r2SCAN+rVV10 run on La₃InSb [Fmmm, orthorhombic] finished: main component Vzz of the EFG tensor at In = -4.63 ×10²¹ V/m², ηQ(In) = 0.04, abs(CQ) for In = 86.5 MHz, frequency of the uppermost In NQR line = 14.4 MHz, main component Vzz of the EFG tensor at Sb = 5.16 ×10²¹ V/m², ηQ(Sb) = 0.30
r²SCAN run on Sc3AuC2 [P63/mmc] finished: main component Vzz of the EFG tensor at C = 0.84 ×10²¹ V/m², ηQ(C) = 0.00
r²SCAN run on NbMo₂Ge₆ [C222, orthorhombic] finished: main component Vzz of the EFG tensor at Nb = -0.73 ×10²¹ V/m², ηQ(Nb) = 0.15, abs(CQ) for Nb = 5.63 MHz, frequency of the uppermost Nb NQR line = 0.937 MHz, main component Vzz of the EFG tensor at Mo = 1.04 ×10²¹ V/m², ηQ(Mo) = 0.83
r²SCAN run on Ca₈RhAu₂ [C2/m, monoclinic] finished: main component Vzz of the EFG tensor at Rh = -4.32 ×10²¹ V/m², ηQ(Rh) = 0.46
r2SCAN+U run on Ra₄CaCu₂O₆(CO₃) [Amm2, orthorhombic] (remark: Its Cu is formally divalent, but has no moment here. Opposed spins weren't tried, and may lie lower and have a far wider gap, so this state and its values may be false) finished: main component Vzz of the EFG tensor at C = 3.11 ×10²¹ V/m², ηQ(C) = 0.00
r²SCAN run on TlAgPdF6 [P42nm] finished: main component Vzz of the EFG tensor at Tl = 3.27 ×10²¹ V/m², ηQ(Tl) = 0.18, main component Vzz of the EFG tensor at Ag = -0.84 ×10²¹ V/m², ηQ(Ag) = 0.56
r²SCAN run on clinopyroxene CaMgGe₂O₆ finished: main component Vzz of the EFG tensor at Ca = 3.18 ×10²¹ V/m², ηQ(Ca) = 0.62, abs(CQ) for Ca = 3.13 MHz, frequency of the uppermost Ca NQR line = 0.645 MHz, main component Vzz of the EFG tensor at Mg = -0.164 ×10²¹ V/m², ηQ(Mg) = 0.68
r2SCAN+rVV10 run on C22H34Cu2I2O4S4 [C2/m] finished: main component Vzz of the EFG tensor at I = 33.9 ×10²¹ V/m², ηQ(I) = 0.47, abs(CQ) for I = 564 MHz, frequency of the uppermost I NQR line = 163 MHz